DFT results

1. K2PO3F in Pnma, orthorhombic: r2SCAN 3p-projected electron count per K site in the occupied bands 6.0, normalized first moment of the occupied K 3p projected density of states about the VBM -11.39 eV, 3p-projected electron count per P site in the occupied bands 1.1, normalized first moment of the occupied P 3p projected density of states about the VBM -4.49 eV, 2p-projected electron count per O site in the occupied bands 5.1, normalized first moment of the occupied O 2p projected density of states about the VBM -2.14 eV
2. K3Sm2SbTe6 in C2/m: r2SCAN+rVV10 5s-projected electron count per Te site in the occupied bands 1.8, normalized first moment of the occupied Te 5s projected density of states about the VBM -10.04 eV, 5p-projected electron count per Te site in the occupied bands 4.8, normalized first moment of the occupied Te 5p projected density of states about the VBM -1.48 eV
3. AgRhMo2O8 in P-3m1, trigonal: r2SCAN 2p-projected electron count per O site in the occupied bands 4.8, normalized first moment of the occupied O 2p projected density of states about the VBM -3.74 eV
4. LiMn2ZrSe6 in P-3m1: r2SCAN+rVV10 3d-projected electron count per Mn site in the occupied bands 5.3, centroid of the occupied Mn 3d PDOS (EF = 0) -3.68 eV, 4d-projected electron count per Zr site in the occupied bands 2.7, 4p-projected electron count per Se site in the occupied bands 4.6, centroid of the occupied Se 4p PDOS (EF = 0) -3.06 eV
5. Rb2Pr2USe6 in C2/m, monoclinic: r2SCAN+rVV10 4p-projected electron count per Rb site in the occupied bands 6.0, normalized first moment of the occupied Rb 4p projected density of states about the VBM -11.04 eV, 5d-projected electron count per Pr site in the occupied bands 1.8, 6d-projected electron count per U site in the occupied bands 2.3, 5f-projected electron count per U site in the occupied bands 2.9, normalized first moment of the occupied U 5f projected density of states about the VBM -0.59 eV
6. MnRh2As in Immm: r2SCAN 3d-projected electron count per Mn site in the occupied bands 5.5, centroid of the occupied Mn 3d PDOS (EF = 0) -2.99 eV, 4d-projected electron count per Rh site in the occupied bands 8.4, centroid of the occupied Rh 4d PDOS (EF = 0) -2.93 eV, 4s-projected electron count per As site in the occupied bands 1.6, centroid of the occupied As 4s PDOS (EF = 0) -12.67 eV
7. C5H3BrO2 in P21/c, monoclinic: r2SCAN+rVV10 2p-projected electron count per C site in the occupied bands 2.6, normalized first moment of the occupied C 2p projected density of states about the VBM -5.59 eV, 1s-projected electron count per H site in the occupied bands 0.7, normalized first moment of the occupied H 1s projected density of states about the VBM -6.38 eV, 2p-projected electron count per O site in the occupied bands 4.4, normalized first moment of the occupied O 2p projected density of states about the VBM -4.35 eV
8. V2MoSe4S2 in P3m1, trigonal: r2SCAN+rVV10 3p-projected electron count per S site in the occupied bands 4.3, normalized first moment of the occupied S 3p projected density of states about the VBM -3.86 eV
9. Ca4Pt2Au in R-3m, rhombohedral: r2SCAN 5d-projected electron count per Pt site in the occupied bands 9.5, centroid of the occupied Pt 5d PDOS (EF = 0) -2.96 eV, 5d-projected electron count per Au site in the occupied bands 9.8, centroid of the occupied Au 5d PDOS (EF = 0) -5.00 eV
10. Li4SrCu3F12 in Im-3, cubic: r2SCAN+U 3d-projected electron count per Cu site in the occupied bands 9.1, normalized first moment of the occupied Cu 3d projected density of states about the VBM -2.29 eV, 2p-projected electron count per F site in the occupied bands 5.8, normalized first moment of the occupied F 2p projected density of states about the VBM -2.23 eV
11. HfZrO4 in I41md, tetragonal: r2SCAN 5d-projected electron count per Hf site in the occupied bands 1.6, normalized first moment of the occupied Hf 5d projected density of states about the VBM -3.17 eV, 4d-projected electron count per Zr site in the occupied bands 1.7, normalized first moment of the occupied Zr 4d projected density of states about the VBM -3.13 eV, 2p-projected electron count per O site in the occupied bands 4.9, normalized first moment of the occupied O 2p projected density of states about the VBM -2.15 eV
12. ZrCuAu2 in Pmmn: r2SCAN 4d-projected electron count per Zr site in the occupied bands 3.2, centroid of the occupied Zr 4d PDOS (EF = 0) -2.91 eV, 3d-projected electron count per Cu site in the occupied bands 9.7, centroid of the occupied Cu 3d PDOS (EF = 0) -2.87 eV, 5d-projected electron count per Au site in the occupied bands 9.6, centroid of the occupied Au 5d PDOS (EF = 0) -5.27 eV